Computed values

amorphous In-Ga-Zn oxide (In:Ga:Zn = 1:1:4), O atom (bonded to 2 Ga and 1 Zn; 4.00 Å from the defect) at an O vacancy holding two H (charge 0; as two H on metals; the missing O was bonded to 4 Zn; nearest metals Zn at 1.9 Å, Zn at 2.0 Å, Zn at 2.1 Å, Zn at 2.1 Å and Zn at 3.7 Å) by r2SCAN (remark: not checked against measurements; a learned potential made the glass; includes a lasting rearrangement of the glass; with the core hole its sign may differ) => ΔEB(O 1s, initial state) with respect to the pristine-film O average -0.17 eV, initial-state chemical shift of the O 1s XPS binding energy from the same atom's defect-free value -0.17 eV
epitaxial Os strained to the in-plane lattice of V(100), 3-layer film by r2SCAN+rVV10 (remark: the slab's magnetism may be an artefact) => electron work function 5.10 eV, minimum first-layer–substrate V distance 2.52 Å, mean Bader charge per first-layer atom -0.87 e, magnitude of the Hirshfeld spin moment per top-layer atom 0.78 μB, first moment of the top layer's d-projected DOS relative to EF -1.53 eV
amorphous In-Ga-Zn-O (In:Ga:Zn = 1:3:2), Zn atom (bonded to 3 O; to 5 O without the defect; 2.42 Å from the defect) at interstitial H (charge -1; as H on metal; nearest metals Ga at 1.6 Å, Ga at 2.4 Å, Zn at 2.4 Å, Ga at 2.8 Å and Zn at 2.9 Å) by HSE06 on r2SCAN geometries (remark: such values missed their lab check; a learned potential made the glass; usually not the lowest form at this charge; includes a lasting rearrangement of the glass; the sign means little, as η is near 1) => C_Q (e²qQ/h) of ⁶⁷Zn 44.7 MHz
gas-phase reaction GaF3(thf) → GaF3 + THF, thf: tetrahydrofuran by PBE0-D3(BJ) (remark: this method missed its lab check) => BDE_298 130.1 kJ/mol, reaction entropy ΔSr (298 K, 1 bar) 148 J/(mol K)
V_O + 2 H near the a-Al2O3/a-InGaZnO4 interface, in the amorphous InGaZnO4, 1.6 Å away from interface 2 by r2SCAN (remark: one site in one model; includes a wider rearrangement of the stack; a lower structure may be missing; the passivant doesn't stay bonded at the defect; a nearby site is lower; a lower state of another sort isn't counted; an unsure charge correction; not checked against measurements) => binding energy (positive if bound) relative to 2 separate atoms of interstitial H 4.7 Å into the amorphous InGaZnO4, Fermi level at the VBM of amorphous InGaZnO4 -1.61 eV, dissociation energy into 2 separate interstitial H atoms 4.7 Å into amorphous InGaZnO4 (positive if bound), Fermi level at midgap in amorphous InGaZnO4 -1.61 eV, energy gained by binding 2 separate interstitial H atoms from 4.7 Å into a-InGaZnO4 (positive if bound), EF at the bottom of the a-InGaZnO4 conduction band -1.61 eV
F interstitial in 2:3:1 (In:Ga:Zn) amorphous In-Ga-Zn oxide, fluoride site at q = -1, bond lengths F–Ga 2.02 Å and F–Zn 2.11 Å, EF at the CBM, referenced to ½F2 by r2SCAN (remark: a learned potential made the glass; not checked against measurements; one site in one model) => formation energy at charge -1 -3.16 eV
tantalum-doped β-Ga2O3 (C2/m) at a doping level of 9.5×10²⁰ cm⁻³ (2.5% of the gallium sites), neutral dopants periodically arranged on sites with 6-fold oxygen coordination, undoped lattice constants from r2SCAN, SOC omitted by LAK on r2SCAN geometries (remark: not checked against measurements) => EF − EC (undoped host with the same number of electrons in jellium) 1.026 eV
the gas-phase dissociation C2F3I → C2F3 + I, parent molecule: trifluoroiodoethylene by ωB97M-V//ωB97X-D3(BJ) (remark: not checked against measurements) => BDE at 0 K 2.87 eV
fluorinated (-111) surface of monoclinic ZrO2 with 18.0 F atoms per nm², reaction ZrBr3* + F* + HBr(g) → ZrBr4* + HF(g) at a top Zr atom (originally bonded to already come out onto the surface, 6.4 Å from its site, and has 6 F), for a reconstructed variant of the surface, lateral cell area 1.33 nm² by ωB97M-V//r2SCAN+rVV10 (remark: not checked against measurements; a state may be metastable; includes a rearrangement of the surface; the surface has many rebuilt forms, and lower ones may exist; the surface is metastable, as it has a lower form) => ΔE_rxn for the ligand-uptake step 0.40 eV
amorphous In-Zn mixed oxide with a molar In-to-Zn ratio of 1:3, In atom (bonded to 5 O at 2.03 to 2.26 Å), quenched, defect-free, sample ID 3 by HSE06 on r2SCAN geometries (remark: such values missed their lab check, which had only other elements; a learned potential made the glass) => C_Q (e²qQ/h) of ¹¹⁵In -308 MHz
*Al(C2H5)3F → *Al(C2H5)3 + *F on Al3Ta(110) (Al-terminated) by harmonic transition-state theory on r2SCAN+rVV10//rev-vdW-DF2 (remark: the same calculation in rev-vdW-DF2 missed its lab check on barriers; only an estimate, as no saddle converged) => log10 of the forward rate constant in s⁻¹ at 200 °C 2.3, log10 of the forward rate constant in s⁻¹ at 300 °C 4.2, log10 of the forward rate constant in s⁻¹ at 400 °C 5.6, base-10 logarithm of the per-site reverse rate constant in s⁻¹ at 300 °C and unit coverages 5.3
bixbyite In2O3 in Ia-3, interstitial H next to interstitial O, charge 0, spin 1/2, about C1 symmetry, nucleus: In with 7 O at 2.16 to 2.39 Å and 1 H at 2.43 Å, 2.18 Å from the atom with the most spin by r2SCAN on HSE06 geometries (remark: this charge is never the stable one; the isotropic part lacks core polarization) => isotropic hyperfine coupling constant a_iso for ¹¹⁵In -145 MHz, axial component of the ¹¹⁵In hyperfine tensor, (A∥ − a_iso)/2 3.20 MHz
Co native oxide surface model: wurtzite CoO(0001), 5.7 OH/nm², all bridging, tricarbonyl(trimethylenemethane)ruthenium adsorbed on a full inhibitor layer of acetic acid (bound by AcOH + OH* → C2H3O2* + H2O; 5.7 per nm²), less one molecule per cell,, simulation cell cross-section 1.40 nm² by transition-state theory on HSE06-D3(BJ)//r2SCAN+rVV10 (remark: not checked against measurements; with estimated vibrations) => activation energy of non-dissociative desorption at 250 °C (Arrhenius) 0.57 eV, log10 k_des (k_des in s⁻¹) for desorption of the intact molecule at 150 °C 10.7, log10 k_des (k_des in s⁻¹) for desorption of the intact molecule at 250 °C 12.1, log10 k_des (k_des in s⁻¹) for desorption of the intact molecule at 350 °C 12.9
O vacancy in low-density a-InGaZnO4 (density 5.53 g/cm³), site-averaged value by DD-PBE0 (remark: a learned potential made the glass; not checked against measurements; some of its traps are shallow in r2SCAN, and may ionise in a larger cell) => charge-state transition level (2+/0) under the CBM 0.54 eV, position of the +2/0 charge-state transition below the conduction band bottom, once each charge state has taken any downhill hop 0.43 eV, +2/0 thermodynamic charge-state transition level below the conduction band minimum, one site for both charges 0.63 eV
bare Ru(0001) versus methylated amorphous SiO2 (a model of SiOCH), with 2.8 Si-CH3 and 1.4 OH per nm², initial uptake of bis(ethylcyclopentadienyl)ruthenium after the inhibitor chlorotrimethylsilane (100 Pa; a layer with a one-molecule gap in each cell wherever it stays), precursor at 10 Pa by transition-state theory on optB88-vdW//r2SCAN+rVV10 (no better than guessing on published processes) (remark: r2SCAN+rVV10 missed its lab check on sticking probabilities; first steps on ideal surfaces, not a film's selectivity; one patch of a glass that a learned potential made; the limits are for a further step that takes 1 s or no time; the slab may have a lower form; this approach missed its lab check on selectivity; uptake on Ru(0001) may be too high; uptake on SiOCH may be too high) => lower estimate of log10 of the relative uptake rate, Ru(0001) vs. SiOCH, at T = 150 °C 14.4, upper bound on log10 of the uptake-rate ratio, Ru(0001) to SiOCH, at 150 °C 18.1
fcc Rh Σ9[1-10](552)/(-1-12) ATGB by r2SCAN => nearest-neighbour Rh–Rh spacing (minimum) 2.38 Å